DFT results

formula & symmetry & case & experiment & functional & remark & result \\
\hline
SrCu₂Ga₂ & I4/mmm & - & - & r²SCAN & - & magnetic moment per atom 0.0 μ_B/atom \\
stannite Ag₂CdGeSe₄ & - & - & - & r2SCAN+rVV10 & - & incompressibility 55 GPa \\
CaY₂Be₂P₄ON₁₀ & Pc & - & - & HSE & - & computed E_g 4.4 eV \\
Al3SbP2 & Cc & (021) surface & - & r2SCAN+rVV10 & - & surface formation energy 1.0 J m⁻² \\
WSi2N4 & R3m & - & - & r²SCAN & - & volume per atom 11 Å³ per atom \\
corundum-type vanadium sesquioxide & - & - & ordered moment = 1.2 μB (for V) & SCAN & the magnetic order is undecided & largest local moment 1.40 μ_B; saturation magnetization 0.00 T \\
silver bismuth selenide (AgBiSe₂) & Pnma & - & AgBiSe2 (P-3m1): density = 7.95 g/cm³ (300 K, X-ray density) & r2SCAN+rVV10 & - & mass per unit volume 7.49 g/cm^3; signed distance to the hull of all other phases (positive above) 44 meV/atom; atomisation energy per atom 3.07 eV atom⁻¹ \\
(0001)-oriented CaRu₂O₆ surface & P3̄1m & - & - & r2SCAN+rVV10 & about 0.4 eV less on a face of like energy & electron affinity χ from a semilocal functional 5.59 eV; IE (semilocal DFT) 6.67 eV \\